DFT results

With HISS, we obtain for a missing hafnium atom in baddeleyite-type HfO2 (net magnetization 0 μB (q = -2), 1 μB (q = -3), metastable geometry for q = -3) (remark: one charge is never the lowest (negative U); a lower electronic state was found; the carrier changes its orbital on the way; one vibration describes it poorly; such barriers missed their lab check, and real ones can be far lower) an activation barrier for capture of an electron at charge -2, Marcus model of 0.01 eV.
With DFT-HSE06, we obtain for a pair made of a substitutional carbon dopant and a substitutional zinc dopant in diamond cubic Si (total magnetization (μB): 2 for q = 0, 1 for q = -1) (remark: the spin is unsure; such barriers missed their lab check, and real ones can be far lower) an activation barrier for capture of an electron at charge 0, Marcus model of 0.67 eV and an activation barrier for capture of a hole at charge -1, Marcus model of 0.06 eV.